Calculated properties

Task: estimate the r2SCAN result for the complex formed by C substituting for O and Si substituting for Hf in HfO2 (Pca2_1, #29) (charge +2, at a 4-fold site of O, C1 symmetry, atom: the defect's Si, with 3 O and 1 C as neighbours) (remark: the structure may be metastable in r2SCAN).
Answer: single-atom spring constant k_max along the stiffest direction with all other atoms clamped 44.6 eV/Å², second-largest eigenvalue of the single-atom Hessian (all other atoms frozen) 33.7 eV/Å² and smallest eigenvalue of the on-site force-constant matrix with all other atoms held fixed 27.4 eV/Å²

Q: What does r2SCAN give for the complex formed by B substituting for Ga and a Be interstitial in α-GaN (charge 0, C1 but nearly Cs symmetry, atom: the defect's B, with 3 N and 1 Be as neighbours)?
A: The single-atom spring constant k_max along the stiffest direction with all other atoms clamped is 38.4 eV/Å², the second-largest eigenvalue of the single-atom Hessian (all other atoms frozen) is 27.9 eV/Å² and the smallest eigenvalue of the on-site force-constant matrix with all other atoms held fixed is 16.0 eV/Å².

Q: What does r2SCAN give for Hf on Zr's site next to N on O's site in monoclinic ZrO2 (P21/c) (charge +4, at a 3-fold site of O, C1 symmetry, atom: the defect's N, with 2 O, 1 Hf and 1 Zr as neighbours)?
A: The single-atom spring constant k_max along the stiffest direction with all other atoms clamped is 42.9 eV/Å², the second-largest eigenvalue of the single-atom Hessian (all other atoms frozen) is 29.5 eV/Å² and the smallest eigenvalue of the on-site force-constant matrix with all other atoms held fixed is 4.95 eV/Å².

Q: What does r2SCAN give for the complex formed by Cl substituting for C and Ga substituting for Si in 4H-SiC (4H polytype, charge -1, C1 but nearly Cs symmetry, atom: the defect's Cl, with 3 Si and 1 Ga as neighbours)?
A: The single-atom spring constant k_max along the stiffest direction with all other atoms clamped is 13.6 eV/Å², the second-largest eigenvalue of the single-atom Hessian (all other atoms frozen) is 10.9 eV/Å² and the smallest eigenvalue of the on-site force-constant matrix with all other atoms held fixed is 7.32 eV/Å².

Q: What does r2SCAN give for Cl on Se's site next to O on Se's site in 2H-WSe2 (P63/mmc) (2H polytype, at the measured lattice, charge 0, Cs symmetry, atom: the defect's O, with 3 W as neighbours)?
A: The single-atom spring constant k_max along the stiffest direction with all other atoms clamped is 14.7 eV/Å², the second-largest eigenvalue of the single-atom Hessian (all other atoms frozen) is 14.3 eV/Å² and the smallest eigenvalue of the on-site force-constant matrix with all other atoms held fixed is 13.5 eV/Å².

Q: What does r2SCAN give for the complex formed by Ge substituting for Al and the N self-interstitial in wurtzite AlN (P6_3mc, #186) (charge +1, Cs symmetry, atom: the defect's N, with 1 N and 3 Al as neighbours)?
A: The single-atom spring constant k_max along the stiffest direction with all other atoms clamped is 45.6 eV/Å², the second-largest eigenvalue of the single-atom Hessian (all other atoms frozen) is 25.8 eV/Å² and the smallest eigenvalue of the on-site force-constant matrix with all other atoms held fixed is 9.46 eV/Å².

Task: estimate the r2SCAN result for Cd on Ga's site next to O on P's site in zinc-blende GaP (F-43m) (charge 0, C3v symmetry, atom: the defect's O, with 3 Ga and 1 Cd as neighbours).
Answer: single-atom spring constant k_max along the stiffest direction with all other atoms clamped 7.05 eV/Å², second-largest eigenvalue of the single-atom Hessian (all other atoms frozen) 7.04 eV/Å² and smallest eigenvalue of the on-site force-constant matrix with all other atoms held fixed 4.93 eV/Å²